{"formula": "Q³ α-cristobalite SiO₂(101) surface (4.9 SiOH nm⁻²)", "case": "band of the rock of CH3 bonded to O (6 modes per cell) at the reacting site before the step O-Hf(OMe)3* → O-HfH(OMe)2* + H2C=O (earlier: Hf(OMe)4 monomer binds at O-H and loses OMe as MeOH), cell area 1.6 nm²", "xc": "rev-vdW-DF2", "remark": "such values missed their lab check in r2SCAN+rVV10", "intensity-weighted mean harmonic frequency [cm^-1]": 1142}